Task: estimate the HSE06 hybrid DFT result for the Li-O pair (LiGa–ON) in hexagonal GaN (charge 0, spin 1/2, about Cs symmetry, nucleus: Ga with 4 N at 1.93 to 1.95 Å, 1.94 Å from the atom with the most spin).
Answer: ⁶⁹Ga quadrupole coupling constant 12.1 MHz, electric field gradient asymmetry parameter 0.10, atomic spin population (Voronoi partitioning) -0.004 electrons, spin-up minus spin-down s occupation in the atom's PAW sphere -0.006 electrons, spin-up minus spin-down p occupation in the atom's PAW sphere -0.010 electrons and d contribution to the site's PAW-sphere spin magnetisation 0.009 electrons